First-principles data

According to MS-B86bl, a Sr-for-Ba substitution in tetragonal sodium barium niobium oxide NaBaNb₂O₆ (P4/mmm) (Sr doping level: 25%) has a D(E) averaged from about 0.4 eV below to about 0.4 eV above E_F of 0.178 states/eV per atom.
At the PBEsol level, a (010)-oriented orthorhombic intermetallic Ta₄Au surface (Fmmm) (9.0-Å-thick slab) shows an E_surf of 2.28 J/m2.
According to PBEsol, triclinic cesium rubidium bismuth hydride Cs₃RbBi₄H₄ (P1) has a formation energy of -0.16 eV per atom.
At the PET-OMat-S (machine-learned potential) level, a neutral B interstitial in tetragonal intermetallic NbRh₂Cu (P4/mmm) (32-atom supercell, referenced to the pure elements) shows a defect formation energy of 0.74 eV.
At the HSE06 level, a (10-10)-oriented trigonal cobalt nickel silicide Co₂NiSi₃ surface (P-3m1) (13.5-Å-thick slab) shows a theoretical band-gap energy of 0.00 eV.
At the HSE06 level, a (10-10) slab of hexagonal BaO (barium oxide) (P6₃/mmc) (7.8-Å-thick slab) shows a CBM depth below vacuum of 0.88 eV. As measured, BaO (Fm-3m) has an electron affinity of 0.6 eV (approximate, oxide cathode, photoemission and absorption thresholds).
At the r2SCAN level, neutral Ga on the Zr site in tetragonal zirconium gallium selenide ZrGaSe (P4/nmm) (24-atom host supercell) shows a D(E) averaged from about 0.4 eV below to about 0.4 eV above E_F of 0.441 states/eV per atom.
According to PBEsol, monoclinic Co₈FeTiVW (Cm) has a mean Co–neighbor distance (12 nearest neighbors) of 2.483 Å and a mean Fe–neighbor distance (12 nearest neighbors) of 2.476 Å.
According to PBEsol, trigonal intermetallic Sc₃Ir₂Co (P-3m1) has an a-axis length of 4.467 Å and a c of 10.94 Å.
At the r2SCAN level, Au substituting for Rh in RhPt3 (I4/mmm) (1 in 8) shows a substitution energy of 0.46 eV.
At the rev-vdW-DF2 level, the (001) surface of Pd2Te (I4/mmm) (12.3 Å film) (remark: doubtful: it includes the strain energy of another functional's geometry) shows an E_surf of 1.35 J/m2.
At the LDA level, monoclinic scandium tin sulfide Sc₃SnS₂ (C2/m) shows a D(E) averaged from about 0.4 eV below to about 0.4 eV above E_F of 0.614 states/eV per atom.
According to Stillinger-Weber (force field), Cd2Zn3Se2Te3 (Cm) has a Hill-averaged shear modulus G_H of 25.48 GPa, an isotropic Young's modulus in the Voigt–Reuss–Hill (VRH) scheme of 66.30 GPa, a polycrystalline Poisson's ratio ν (Hill average) of 0.301, a longitudinal acoustic velocity (polycrystalline average) of 3.967 km s⁻¹, a polycrystalline shear wave velocity of 2.118 km s⁻¹ and a Debye temperature (elastic) of 231.7 K.
According to r2SCAN, TiSbP3 (Pm) has a D(E) averaged from about 0.4 eV below to about 0.4 eV above E_F of 0.467 states/eV per atom, a Hill-averaged shear modulus G_H of 30.08 GPa, an isotropic Young's modulus in the Voigt–Reuss–Hill (VRH) scheme of 81.19 GPa, a frequency of the highest optical mode at Γ in the computed cell of 354.6 cm⁻¹, a polycrystalline Poisson's ratio ν (Hill average) of 0.349 and a longitudinal acoustic velocity (polycrystalline average) of 5.307 km s⁻¹.
According to HSE06, the (10-10) surface of In3Se (R-3m) (3.4 Å film) (remark: doubtful: it includes the strain energy of another functional's geometry) has an E_surf of 0.29 J/m2.
At the r2SCAN level, a (100)-oriented tetragonal intermetallic FePtNi₂ surface (I-4m2) (5.4-Å-thick slab) shows a workfunction of 4.84 eV.
According to HSE06, a P-for-S substitution in braggite PdPt₃S₄ (1 of 16 replaced) (remark: doubtful: it includes the strain energy of another functional's geometry) has a substitution energy of 0.90 eV.
At the PBEsol level, monoclinic magnesium zinc cadmium oxide Mg₄ZnCdO₆ (Pm) shows a bulk modulus K of 160 GPa.
According to r²SCAN+rVV10, a sheet of monoclinic vanadium manganese bromide V₂MnBr₆ (C2/m) (1L) (remark: not the ground state) has a magnetic moment of 1.22 Bohr magnetons per atom.
According to rev-vdW-DF2, hexagonal intermetallic Sr₈Cu₇Pd (P-6m2) (far configuration) has a D(E) averaged from about 0.4 eV below to about 0.4 eV above E_F of 0.595 states/eV per atom.
At the PBEsol level, a Sc-for-Ti substitution in TiN (titanium nitride) (Sc doping level: 12.5%) shows a D(E) averaged from about 0.4 eV below to about 0.4 eV above E_F of 0.397 states/eV per atom.
At the HSE06 level, orthorhombic BaTiO₃ (barium titanate) (C222₁) shows a theoretical largest gap near E_F of 3.629 eV and a theoretical HOMO-LUMO energy gap ΔE_HL of 3.629 eV. In the lab, BaTiO3 (tetragonal, P4mm) shows a band gap of 3.2 eV.
According to SG4, tetragonal intermetallic Ba₂Ag₄Sn₃Bi (P-4m2) has a D(E) averaged from about 0.4 eV below to about 0.4 eV above E_F of 0.466 states/eV per atom.
According to PBEsol, Sb substituting for Hf in tetragonal SrHfO3 (I4/mcm) (1 in 6) has a substitution energy of 7.44 eV.
According to HSE12s, tetragonal indium gallium aluminum antimonide In₂Ga₂AlSb₅ (I-4m2) has a theoretical E_g^dir of 0.799 eV and a hole effective mass m_h* harmonically averaged over directions of 0.105 m₀.
At the vdW-DF3-opt1 level, a (100)-oriented orthorhombic AsBa₄Br₅ surface (Immm) (9.7-Å-thick slab) (remark: doubtful: it includes the strain energy of another functional's geometry) shows an E_surf of 0.49 J/m2.
According to r2SCAN, a neutral vacant Cu site in orthorhombic copper manganese tin selenide CuMnSnSe₄ (Imma) (28-atom supercell, referenced to the pure elements) (remark: doubtful: it includes the strain energy of another functional's geometry) has a defect formation energy of 0.45 eV.
At the PBEsol level, a Sn-for-Sb substitution (site 1 of 3) in orthorhombic calcium titanium palladium antimonide Ca₂TiPd₃Sb₄ (C222) (1 of 12 replaced) shows an a-axis length of 6.179 Å, a unit-cell parameter b of 6.232 Å, a c of 11.56 Å, a ⟨d⟩ from the doped site to its 4 NNs of 2.710 Å and a relative change in mean atomic volume of -0.366 %.
According to PBEsol, a (11-20)-oriented rhombohedral magnesium mercury iodide MgHgI₂ surface (R-3m) (10.2-Å-thick slab) has an E_vac − E_VBM of 5.48 eV.
According to MACE-MPA-0 (machine-learned potential), Pd substituting for Ir (next to 12 Ir) in MoIr7 (Fm-3m) (1 in 28) has a substitution energy of 0.42 eV.
According to SevenNet-l3i5+D3(BJ) (machine-learned potential), orthorhombic indium aluminum gallium antimonide In₆AlGaSb₈ (Amm2) has a volume of 33.4 Å3/atom.
At the r2SCAN level, Cu substituting for Au in LaYAuSi3 (Fmmm) (1 in 4) shows an a-axis length of 8.182 Å, a unit-cell parameter b of 8.638 Å, a c of 14.21 Å, a ⟨d⟩ from the doped site to its 3 NNs of 2.288 Å and a relative change in mean atomic volume of -1.233 %.